Simulation summary

[r²SCAN] CaMgGe (Pnma): bulk modulus = 52 GPa
[GGA-PBEsol] Sc3InS6 (R3): bulk modulus = 85 GPa
[PET-OMat-S (machine-learned potential)] stannite Ag2ZnSnTe4: bulk modulus = 38 GPa
[Stillinger-Weber (force field)] Cd3ZnTe4 (P3m1): bulk modulus = 46 GPa
[SevenNet-0 (machine-learned potential)] Ag2ZnPbTe4 (I-4): bulk modulus = 34 GPa
[rev-vdW-DF2] LaPtZn (P-6m2): bulk modulus = 88 GPa
[GGA-PBEsol] In4NPAs2 (Amm2): bulk modulus = 68 GPa
[GGA-PBEsol] Al7P3Bi2Sb2 (R3m): bulk modulus = 58 GPa
[PET-OMAD-S (machine-learned potential)] ordered Na0.75Li0.25Br (Pm-3m): bulk modulus = 22 GPa
[GGA-PBEsol] HfPd2Al (P6_3/mmc): bulk modulus = 169 GPa
[GGA-PBEsol] Ag3AlGa2Se6 (C2): bulk modulus = 61 GPa
[PET-OMAD-S (machine-learned potential)] TiTaNb2C2 (P3m1): bulk modulus = 184 GPa
[GGA-PBEsol] TaAlN (P4/nmm): bulk modulus = 156 GPa
[MACE-MPA-0+D3(BJ) (machine-learned potential)] Cd2SiTe4 (I-42m): bulk modulus = 28 GPa
[GGA-PBEsol] CaMoSe4 (I4_1/a): bulk modulus = 37 GPa
[GGA-PBEsol] Y2Rh (Fm-3m): bulk modulus = 76 GPa
[HSE] Cs2BiF6 (P-3m1): bulk modulus = 18 GPa
[PET-OMAD-S (machine-learned potential)] Cu3NbSeTe3 (R3m): bulk modulus = 35 GPa
[rev-vdW-DF2] ZnGeSe2 (R3m): bulk modulus = 46 GPa
[PET-MAD-S 1.6 (machine-learned potential)] Ti4C2AsSe (P-6m2): bulk modulus = 148 GPa
[GGA-PBEsol] BaAuSi (Pmma): bulk modulus = 59 GPa
[optPBE-vdW] SrCaAg2Ga2 (P-3m1): bulk modulus = 43 GPa
[PET-MAD-S 1.6 (machine-learned potential)] TaNb3As4P4 (P1): bulk modulus = 124 GPa
[GGA-PBEsol] Nb2Mo2V3CrC4 (I4mm): bulk modulus = 271 GPa